Calculated properties

Within r²SCAN, the (411) facet of Sc-Pd-Au compound ScPd4Au4 (I4/mmm) is found to have an E_vac − EF of 4.7 eV.

Within r²SCAN, titanium platinum carbide (Ti3PtC) (R-3c) is found to have an average volume per atom of 14 Å^3/atom.

Ba15MgO4F24 (Cm) was studied in PBE0, where its net magnetization equals 0.0 Bohr magnetons per atom.

The neutral N vacancy (V_{N}) in thallium yttrium nitride (TlY3N2) (P63/mmc) was studied in r²SCAN, where its vacancy-induced change in total magnetic moment equals 0.00 Bohr magnetons.

Within r²SCAN, N in an interstitial position (N_{i}) in Ca-Pd-Cu compound Ca4Pd3Cu (Pmm2) (remark: sensitive to the k-mesh) is found to have a N binding energy (one added atom) of 0.53 eV.

In the lab, NbO2 (I) shows a formation enthalpy of -794.96 kJ/mol (single crystal, 298.15 K, oxygen bomb calorimetry). niobium oxide (NbO2) (I41/a) (spin-paired calculation) was studied in r²SCAN, where its formation energy equals -2.8 eV per atom.

bismuth nickel telluride (BiNi2Te2) (P63/mmc) was studied in r2SCAN+rVV10, where its computed bandgap energy equals 0.0 eV.

Within HSE, copper magnesium indium selenide (CuMg2InSe4) (Cm) is found to have a computed minimum direct band gap of 1.03 eV.

TbSbTe (P4/nmm) was studied in r2SCAN+rVV10 (remark: 4f moments left out), where its net magnetization equals 0.0 Bohr magnetons per atom.

La8BiSc7O24 (P-1) was studied in HSE, where its computed energy gap including spin-orbit interaction equals 3.70 eV, its density ρ equals 6.14 g cm⁻³ and its energy above the convex hull of competing phases equals 40 meV/atom.

Within r2SCAN+rVV10, the neutral Sn vacancy (V_{Sn}) in Ni-Ag-Sn compound NiAgSn2 (P-3m1) is found to have a vacancy-induced change in total magnetic moment of 0.00 Bohr magnetons.

Within vdW-DF-cx, Ta2CSe2 (P3m1) is found to have an average volume per atom of 17 Å^3/atom.

Within r²SCAN, the (11-21) facet of Sc-Ag-Ga compound Sc3AgGa2 (P-3m1) is found to have a surface energy γ of 1.4 J m-2.

Within GGA-PBEsol, Sc3Mg4Al (P4mm) is found to have a bulk modulus B of 51 GPa.

Within RPBE, the (110) surface of GdRh (Pm-3m) is found to have an adsorption energy of atomic carbon at the GGA-RPBE level of 1.94 eV.

The (40-1) facet of niobium arsenide (NbAs2) (C2/m) was studied in r²SCAN, where its surface energy γ equals 1.4 J m-2.

Within the study of a defect in HSE06 (with r2SCAN's lattice and size correction), vanadium replacing Zr in barium zirconium oxide (Ba4ZrO6) (R-3c) is found to have a donor ionisation energy EC − ED calculated with HSE06 of 2.54 eV, a defect acceptor charge transition level (CTL) relative to EV from the HSE06 hybrid functional of 2.78 eV and a HSE06 depth of the defect's deepest level from the nearer band edge of 2.04 eV.

Within r²SCAN, the (02-21) surface of La3Au4 (R-3) is found to have an E_vac − EF of 2.8 eV.

Within r2SCAN+rVV10, Tl4P2O7 (P-3m1) is found to have an average volume per atom of 16 Å^3/atom.

yttrium tungsten oxide (Y2WO6) (P212121) was studied in HSE, where its computed bandgap energy equals 4.8 eV.

Within r2SCAN+rVV10, cadmium beryllium telluride (Cd3BeTe4) (P-43m) is found to have a density ρ of 5.71 g cm⁻³, an energy above the convex hull of competing phases of 30 meV/atom and a cohesion energy of 2.71 eV per atom.

Within HSE, barium cobalt oxide (Ba3CoO5) (I4/mcm) is found to have a formation energy of -2.2 eV per atom.

Within r2SCAN+rVV10, silver mercury selenide (Ag2HgSe2) (P21/c) is found to have a formation energy of -0.2 eV per atom.

C replacing S (C_{S}) in Ge4Se3S (Pmn21) was studied in the study of a defect (r2SCAN, against HSE06's band edges), where its defect formation energy (DFE) with EF at the center of the band gap, under defect-favoring growth conditions equals 2.46 eV.